Computed values

rocksalt InTe was studied in SCAN, where its average DOS within approximately ±0.2 eV of the Fermi level equals 0.467 states/eV per atom and its mean Fermi velocity ⟨vF⟩ equals 9.932 10⁵ m/s.